- sphalerite-type Al$_{0.75}$Sc$_{0.25}$N with Ge occupying 12.5% of the cation sublattice and compensating vacancies occupying 4.17% of it, stress-free, one quasi-random Al28Sc12Ge6N48 cell: r²SCAN (remark: not checked against measurements) total energy difference with respect to the wurtzite phase 90.2 meV per formula unit
- sapphire (Al$_2$O$_3$), P$_{Al}$ center, net spin 0 μB at charge +2 and 1 μB at charge +1: r²SCAN (remark: one charge is never the lowest (negative U); from an extrapolated curve; such barriers missed their lab check, and real ones can be far lower) electron capture barrier E$_b$ (classical, CCD, initial charge state q = +2) 0.01 eV, Marcus barrier for electron capture in charge state +2 0.01 eV, nonradiative hole capture barrier in the Marcus approximation, charge state +1 before capture 0.20 eV